Computed values

an antiparallel bilayer of Sb2Te3 in AbCaB CbAcB stacking (site order: bottom to top, uppercase = anion) was studied in optB86b-vdW (remark: not checked against measurements), where its valence band edge referenced to the upper vacuum level equals -4.837 eV and its CBM energy referenced to the top-surface vacuum level equals -4.384 eV.
Within HSE06 on r2SCAN+rVV10 geometries, a bilayer of H-MoSeTe (Se-Mo-Te from the bottom) in AbA CaC stacking (site order: bottom to top, uppercase = anion) (remark: not checked against measurements) is found to have a K-point valence band edge referenced to the upper vacuum level of -4.347 eV, a share of the VBM partial charge density in layer 1 from the bottom of 99 %, a share of the VBM partial charge density in layer 2 from the bottom of 1 %, an energy of the conduction band bottom at K with the top-side vacuum level set to zero of -3.367 eV, a wavefunction weight on layer 1 from the bottom at the conduction band edge E$_{c}$ of 0.00 % and a wavefunction weight on layer 2 from the bottom at the conduction band edge E$_{c}$ of 100 %.
a bilayer of GaSe-type Ga2SeTe (Se-Ga-Ga-Te from the bottom) in AbbA BccB stacking (sites lettered from the bottom, anions in capitals) was studied in rev-vdW-DF2 with spin-orbit coupling (remark: not checked against measurements), where its E$_{v}$(Γ) vs. top-surface vacuum level equals -4.726 eV, its share of the VBM partial charge density in layer 1 from the bottom equals 100 %, its share of the VBM partial charge density in layer 2 from the bottom equals 0.00 %, its Γ-point CB edge position vs. top vacuum level equals -4.151 eV, its wavefunction weight on layer 1 from the bottom at the conduction band edge E$_{c}$ equals 24 % and its wavefunction weight on layer 2 from the bottom at the conduction band edge E$_{c}$ equals 76 %.
a bilayer of GaSe-type GaInS2 (S-Ga-In-S from the bottom) on ZrS2 in AbC AccA stacking (atomic planes listed from the bottom, A/B/C for anions, layers strained to share one in-plane unit cell) was studied in HSE06 on r2SCAN+rVV10 geometries (remark: not checked against measurements), where its E$_{VBM}$ relative to the top-surface vacuum level, at k = Γ + 0.21(K − Γ) equals -7.087 eV, its share of the VBM partial charge density in layer 1 from the bottom equals 11 %, its share of the VBM partial charge density in layer 2 from the bottom equals 89 %, its conduction band minimum at M relative to the top vacuum level equals -5.534 eV, its wavefunction weight on layer 1 from the bottom at the conduction band edge E$_{c}$ equals 99 % and its wavefunction weight on layer 2 from the bottom at the conduction band edge E$_{c}$ equals 1 %.
Within DFT (LDA), a bilayer of MoSiGeN4 (N-Si-N-Mo-N-Ge-N from the bottom) on MoSi2N4 in AbBcBbA CbBaBbC stacking (atomic planes listed from the bottom, A/B/C for anions, layers strained to share one in-plane unit cell) (remark: not checked against measurements) is found to have a valence band edge referenced to the upper vacuum level of -6.002 eV and a CBM energy referenced to the top-surface vacuum level of -4.490 eV.
a CuInP2S6-type monolayer of CuSbP2S6 (relaxed from a polar start, dipole pointing up) was studied in DFT-r2SCAN (remark: not checked against measurements), where its valence band edge referenced to the upper vacuum level equals -5.817 eV and its CBM energy referenced to the top-surface vacuum level equals -3.821 eV.
a bilayer of GaSe-type GaInTe2 (Te-Ga-In-Te from the bottom) in AbbA CbbC stacking (site order: bottom to top, uppercase = anion) was studied in DFT (LDA) (remark: not checked against measurements), where its valence band edge referenced to the upper vacuum level equals -5.152 eV and its CBM energy referenced to the top-surface vacuum level equals -4.374 eV.
Within optB86b-vdW, a bilayer of GaSe-type GaInSe2 (Se-Ga-In-Se from the bottom) in AbbA CbbC stacking (sites lettered from the bottom, anions in capitals) (remark: not checked against measurements) is found to have a valence band edge referenced to the upper vacuum level of -5.921 eV and a CBM energy referenced to the top-surface vacuum level of -4.942 eV.
a bilayer of BiTeCl (Te-Bi-Cl from the bottom) on BiTeCl (Cl-Bi-Te from the bottom) in AcB CaB stacking (sites lettered from the bottom, anions in capitals) was studied in DFT (LDA) (remark: not checked against measurements), where its valence band edge referenced to the upper vacuum level equals -6.398 eV and its CBM energy referenced to the top-surface vacuum level equals -5.221 eV.
a heterobilayer of ZrSSe over ZrS$_{2}$, stacked AbC AcB, with atomic planes S, Zr, Se from the bottom up in the upper layer (atomic planes listed from the bottom, A/B/C for anions, layers strained to share one in-plane unit cell) was studied in r2SCAN+rVV10 (remark: not checked against measurements), where its E$_{v}$(Γ) vs. top-surface vacuum level equals -6.194 eV, its share of the VBM partial charge density in layer 1 from the bottom equals 0.00 %, its share of the VBM partial charge density in layer 2 from the bottom equals 100 %, its conduction band minimum at M relative to the top vacuum level equals -5.283 eV, its wavefunction weight on layer 1 from the bottom at the conduction band edge E$_{c}$ equals 92 % and its wavefunction weight on layer 2 from the bottom at the conduction band edge E$_{c}$ equals 8 %.
Within r2SCAN+rVV10, ZrSSe on SnS$_{2}$ with the Se plane at the interface (Se-Zr-S upward), AbC AbC stacking (atomic planes listed from the bottom, A/B/C for anions, layers strained to share one in-plane unit cell) (remark: not checked against measurements) is found to have an E$_{v}$(Γ) vs. top-surface vacuum level of -6.141 eV, a share of the VBM partial charge density in layer 1 from the bottom of 0.00 %, a share of the VBM partial charge density in layer 2 from the bottom of 100 %, a conduction band minimum at M relative to the top vacuum level of -5.288 eV, a wavefunction weight on layer 1 from the bottom at the conduction band edge E$_{c}$ of 36 % and a wavefunction weight on layer 2 from the bottom at the conduction band edge E$_{c}$ of 64 %.
Within optB86b-vdW, the AbC AcB-stacked antiparallel heterobilayer of CdI$_{2}$-type ZnCl$_{2}$ (top) and PtS$_{2}$ (bottom) (atomic planes listed from the bottom, A/B/C for anions, layers strained to share one in-plane unit cell) (remark: not checked against measurements) is found to have a valence band edge referenced to the upper vacuum level of -6.284 eV and a CBM energy referenced to the top-surface vacuum level of -4.534 eV.
a bilayer of GaSe-type Ga2SSe (Se-Ga-Ga-S from the bottom) on HfS2 in AbC BccB stacking (sites lettered from the bottom, anions in capitals, strained to a common lattice) was studied in rev-vdW-DF2 (remark: not checked against measurements), where its valence band edge referenced to the upper vacuum level equals -6.297 eV and its CBM energy referenced to the top-surface vacuum level equals -5.518 eV.
a parallel bilayer of GaSe-type AlSe on ZrS2 in AbC BccB stacking (sites lettered from the bottom, anions in capitals, strained to a common lattice) was studied in HSE06 on r2SCAN+rVV10 geometries (remark: not checked against measurements), where its E$_{VBM}$ relative to the top-surface vacuum level, at k = Γ + 0.28(K − Γ) equals -6.348 eV, its share of the VBM partial charge density in layer 1 from the bottom equals 8 %, its share of the VBM partial charge density in layer 2 from the bottom equals 92 %, its conduction band minimum at M relative to the top vacuum level equals -5.018 eV, its wavefunction weight on layer 1 from the bottom at the conduction band edge E$_{c}$ equals 100 % and its wavefunction weight on layer 2 from the bottom at the conduction band edge E$_{c}$ equals 0.00 %.
a heterobilayer of SnSSe over PtSe$_{2}$, stacked AbC AcB, with atomic planes S, Sn, Se from the bottom up in the upper layer (atomic planes listed from the bottom, A/B/C for anions, layers strained to share one in-plane unit cell) was studied in optB86b-vdW (remark: not checked against measurements; rough, as the gap is nearly or fully closed), where its valence band edge referenced to the upper vacuum level equals -5.363 eV and its CBM energy referenced to the top-surface vacuum level equals -5.277 eV.
Within HSE06 on r2SCAN+rVV10 geometries, WS$_{2}$, 6 layers, stacked AbA BcB CaC BcB CaC BcB (site order: bottom to top, uppercase = anion) (remark: not checked against measurements) is found to have an E$_{v}$(Γ) vs. top-surface vacuum level of -5.481 eV, a share of the VBM partial charge density in layer 1 from the bottom of 2 %, a share of the VBM partial charge density in layer 2 from the bottom of 14 %, a share of the VBM partial charge density in layer 3 from the bottom of 31 %, a share of the VBM partial charge density in layer 4 from the bottom of 30 % and a share of the VBM partial charge density in layer 5 from the bottom of 19 %.
HfSSe on ZrS$_{2}$ with the Se plane at the interface (Se-Hf-S upward), AbC AbC stacking (atomic planes listed from the bottom, A/B/C for anions, layers strained to share one in-plane unit cell) was studied in rev-vdW-DF2 with spin-orbit coupling (remark: not checked against measurements), where its E$_{v}$(Γ) vs. top-surface vacuum level equals -5.769 eV, its share of the VBM partial charge density in layer 1 from the bottom equals 0.00 %, its share of the VBM partial charge density in layer 2 from the bottom equals 100 %, its conduction band minimum at M relative to the top vacuum level equals -5.447 eV, its wavefunction weight on layer 1 from the bottom at the conduction band edge E$_{c}$ equals 96 % and its wavefunction weight on layer 2 from the bottom at the conduction band edge E$_{c}$ equals 4 %.
Within optB86b-vdW, a bilayer of GaSe-type Ga2SSe (Se-Ga-Ga-S from the bottom) on SnS2 in AbC AccA stacking (atomic planes listed from the bottom, A/B/C for anions, layers strained to share one in-plane unit cell) (remark: not checked against measurements) is found to have a valence band edge referenced to the upper vacuum level of -6.220 eV and a CBM energy referenced to the top-surface vacuum level of -5.528 eV.
Within optB86b-vdW, monolayer GaS on a polar monolayer of CuGaP2Se6 (√3×√3 on 1×1 cells, rotated by 30°, the polar layer strained to fit, the polar layer's dipole towards GaS, which lies on its side with the Cu) (remark: not checked against measurements; the polarity is only the starting one, as the polar layer doesn't keep both) is found to have a valence band edge referenced to the upper vacuum level of -5.145 eV and a CBM energy referenced to the top-surface vacuum level of -4.581 eV.
Within HSE06 on r2SCAN+rVV10 geometries, an α-In2Se3-type monolayer of AlInSSe2 (Se-Al-S-In-Se from the bottom) (relaxed from a polar start, fourfold metal below and sixfold above) (remark: not checked against measurements) is found to have an E$_{v}$(Γ) vs. top-surface vacuum level of -6.719 eV and a Γ-point CB edge position vs. top vacuum level of -4.773 eV.
Within rev-vdW-DF2 with spin-orbit coupling, α-In$_{2}$Se$_{3}$-structured bilayer In$_{2}$S$_{3}$ with cation coordination 6-4-4-6 and site sequence AcBbA BcCaB from bottom to top (out-of-plane pressure of 4 GPa, stacking labeled bottom to top, anions in uppercase) (remark: not checked against measurements; a layer's own planes slip at some shifts, so it may keep its form only by symmetry) is found to have an E$_{VBM}$ − E$_{vac}$(top) at 0.33 of the way from Γ to M of -7.219 eV, a share of the VBM partial charge density in layer 1 from the bottom of 98 %, a share of the VBM partial charge density in layer 2 from the bottom of 2 %, a Γ-point CB edge position vs. top vacuum level of -6.295 eV, a wavefunction weight on layer 1 from the bottom at the conduction band edge E$_{c}$ of 44 % and a wavefunction weight on layer 2 from the bottom at the conduction band edge E$_{c}$ of 56 %.
a CuInP$_{2}$S$_{6}$-type CuAlP$_{2}$S$_{6}$ monolayer (P↑, relaxed from a polar initial configuration) was studied in DFT (LDA) (remark: not checked against measurements; another form is lower than the polar one), where its valence band edge referenced to the upper vacuum level equals -5.839 eV and its CBM energy referenced to the top-surface vacuum level equals -3.556 eV.
a bilayer of WSiGeN4 (N-Ge-N-W-N-Si-N from the bottom) on MoSi2N4 in AbBcBbA BcCaCcB stacking (atomic planes listed from the bottom, A/B/C for anions, layers strained to share one in-plane unit cell) was studied in rev-vdW-DF2 (remark: not checked against measurements), where its valence band edge referenced to the upper vacuum level equals -4.804 eV and its CBM energy referenced to the top-surface vacuum level equals -3.396 eV.
a bilayer of BiTeI (I-Bi-Te from the bottom) on BiTeI (Te-Bi-I from the bottom) in AbC AcB stacking (site order: bottom to top, uppercase = anion) was studied in r2SCAN+rVV10 (remark: not checked against measurements), where its E$_{VBM}$ relative to the top-surface vacuum level, at k = Γ + 0.24(K − Γ) equals -5.775 eV, its share of the VBM partial charge density in layer 1 from the bottom equals 49 %, its share of the VBM partial charge density in layer 2 from the bottom equals 51 %, its Γ-point CB edge position vs. top vacuum level equals -4.045 eV, its wavefunction weight on layer 1 from the bottom at the conduction band edge E$_{c}$ equals 50 % and its wavefunction weight on layer 2 from the bottom at the conduction band edge E$_{c}$ equals 50 %.
two-layer MgBr$_{2}$ with antiparallel alignment and atomic planes ordered AbC AcB from bottom to top (site order: bottom to top, uppercase = anion) was studied in DFT (LDA) (remark: not checked against measurements), where its valence band edge referenced to the upper vacuum level equals -7.419 eV and its CBM energy referenced to the top-surface vacuum level equals -2.830 eV.
an AbC-AbC-stacked parallel CaI$_{2}$ bilayer (site order: bottom to top, uppercase = anion) was studied in rev-vdW-DF2 (remark: not checked against measurements), where its valence band edge referenced to the upper vacuum level equals -6.776 eV and its CBM energy referenced to the top-surface vacuum level equals -3.090 eV.
Within HSE06 on r2SCAN+rVV10 geometries, a 6-layer stack of BN in Ab Bc Ab Ca Ab Bc stacking (site order: bottom to top, uppercase = anion) (remark: not checked against measurements) is found to have an E$_{VBM}$ relative to the top-surface vacuum level, at k = Γ + 0.98(K − Γ) of -6.444 eV, a share of the VBM partial charge density in layer 1 from the bottom of 0.00 %, a share of the VBM partial charge density in layer 2 from the bottom of 0.00 %, a share of the VBM partial charge density in layer 3 from the bottom of 3 %, a share of the VBM partial charge density in layer 4 from the bottom of 93 % and a share of the VBM partial charge density in layer 5 from the bottom of 4 %.